zircon-type HfSiO₄, P-for-Si substitution (PSi), net spin 0 μB at charge -1 and 1 μB at charge -2 / r2SCAN meta-GGA (remark: it has rearranged away from the named sites; one charge is never the lowest (negative U); one charge would lose its carrier to a band; the host itself traps this carrier about as well; this method missed its lab check) / transition level ε(-1/-2) measured from the VBM 6.20 eV / transition level ε(-1/-2) measured down from the CBM -0.20 eV
O₂ molecule at an interstitial site in amorphous InGaZnO with an In:Ga:Zn ratio of 1:1:4, mean over sites beside voids / HSE06 (relaxed in HSE06) (remark: a learned potential made the glass; not checked against measurements, and a related check on crystals missed) / transition level ε(0/-2) measured down from the CBM 0.61 eV / transition level ε(0/-1) measured down from the CBM 0.85 eV / transition level ε(-1/-2) measured down from the CBM 0.37 eV
amorphous Al₂O₃ film on amorphous InGa₃Zn₂O₈, O vacancy with added 2 H (charge +4; 0.7 Å into the amorphous InGa3Zn2O8 from the interface; nearest its centre are O at 1.4 Å, Ga at 1.8 Å and O at 1.9 Å) in a stack / PBEsol on HSE06 geometries (remark: atoms' shifts narrowly missed their lab check; one small model of the interface; includes a wider rearrangement of the stack; the passivant doesn't stay bonded at the defect) / initial-state O 1s XPS shift produced by the defect at a single atomic site 1.4 Å from its center 1.75 eV / initial-state Ga 2p XPS shift produced by the defect at a single atomic site 1.8 Å from its center 1.18 eV / initial-state O 1s XPS shift produced by the defect at a single atomic site 1.9 Å from its center 0.77 eV / initial-state Ga 2p XPS shift produced by the defect at a single atomic site 2.3 Å from its center 0.89 eV / initial-state O 1s XPS shift produced by the defect at a single atomic site 2.9 Å from its center 1.89 eV / initial-state O 1s XPS shift produced by the defect at a single atomic site 3.0 Å from its center 1.32 eV
clean Ru(0001), tetrakis(ethylmethylamido)hafnium adsorbed on a full inhibitor layer of butanethiol (bound by BuSH → C4H9S* + ½ H2; 5.7 per nm²), 1.57 nm² cell, gas at 10 Pa / transition-state theory on r2SCAN+rVV10 (remark: not checked against measurements; with estimated vibrations) / base-10 logarithm of the equilibrium fractional coverage of the intact adsorbate at 250 °C, without reactions -10.9
amorphous Si3N4 with 4.3 NH2 and 4.3 NH per nm², reaction N-H* + HfCpCl3 → N-Hf(C5H5)Cl2* + HCl (HfCpCl3 = trichloro(cyclopentadienyl)hafnium) at a full inhibitor layer of acetylacetone (enol) (bound by Hacac + NH2* → C5H7O2* + NH3; 3.4 per nm²), 1.16 nm² cell, gas at 10 Pa / transition-state theory on ωB97M-V//r2SCAN+rVV10 (remark: not checked against measurements; from a constrained structure, not a true saddle; its edge-sharing tetrahedra may be unusually reactive; one patch of a glass that a learned potential made; the slab has a lower form; with estimated vibrations) / log10 of the surface reaction rate constant relative to the adsorbed state, k in s⁻¹, T = 250 °C -45.2
gas-phase dissociative electron attachment e⁻ + InMe(dmp) → In(dmp) + CH3⁻, dmp: 3-dimethylaminopropyl / B2GP-PLYP-D3(BJ)//ωB97X-D3(BJ) (remark: not checked against measurements) / thermochemical threshold at 0 K 1.20 eV
TiO2 (P42/mnm), slip by [001] on (010), between atomic planes 0.90 Å apart / LDA on r2SCAN geometries (remark: not checked against measurements; the crystal is soft or unstable, so it depends on the cell's height) / unstable stacking-fault energy, also relaxed sideways 1527 mJ/m²
sublimation 1/2 Ga2(OSiMe3)2H4(s) → GaC3H11OSi(g), molecular crystal, space group C2/c, 2 formula units per primitive cell, hypothetical packing copied from the Al analogue / r2SCAN-D4//rev-vdW-DF2 (remark: the same calculation in rev-vdW-DF2 missed its lab check on differences between like compounds) / electronic sublimation energy (no vibrational corrections) 142.7 kJ/mol / enthalpy of sublimation at 298 K, estimated as the static sublimation energy minus 2RT 137.7 kJ/mol